Simulation summary

Task: estimate the r2SCAN result for AcAsS [#99].
Answer: magnetic moment per atom 0.00 μB/atom

Q: What does r2SCAN give for Hf3GeO8 [#2]?
A: The magnetic moment per atom is 0.00 μB/atom.

Q: What does r2SCAN give for K2Sc12Ge3PS11 [#40]?
A: The magnetic moment per atom is 0.00 μB/atom.

Task: estimate the r2SCAN result for Pd11Ag24As [#8].
Answer: magnetic moment per atom 0.00 μB/atom

Task: estimate the r2SCAN result for zinc germanium diarsenide (ZnGeAs2) [#26].
Answer: magnetic moment per atom 0.00 μB/atom

Task: estimate the r2SCANh result for Zn16PbSn15As8P24 [#1].
Answer: magnetic moment per atom 0.00 μB/atom

Task: estimate the r2SCAN result for CsAlSi3As4 [#3].
Answer: magnetic moment per atom 0.00 μB/atom

Q: What does r2SCAN+U give for NdAg7Mn7InF48 [#1] (remark: 4f moments left out; the magnetic order is undecided)?
A: The magnetic moment per atom is 0.22 μB/atom.

Q: What does r2SCAN give for dinickel boride (Ni2B) [#140]?
A: The magnetic moment per atom is 0.00 μB/atom.

Q: What does HSE06 give for LiCu2TaO4 [C2/c]?
A: The magnetic moment per atom is 0.00 μB/atom.

Task: estimate the r2SCAN result for KCo2P2 [#139].
Answer: magnetic moment per atom 0.00 μB/atom

Q: What does r2SCAN give for Hf2Zr2WC5 [#194]?
A: The magnetic moment per atom is 0.00 μB/atom.

Task: estimate the HSE06 result for cubic double perovskite barium zinc tungstate.
Answer: magnetic moment per atom 0.00 μB/atom

Task: estimate the r2SCAN+rVV10 result for CsY2CuSe4 [#63].
Answer: magnetic moment per atom 0.00 μB/atom

Q: What does rev-vdW-DF2 give for bismuth tellurium iodide (BiTeI) [#164]?
A: The magnetic moment per atom is 0.00 μB/atom.

Q: What does r2SCAN give for BaHf12P15 [#189]?
A: The magnetic moment per atom is 0.00 μB/atom.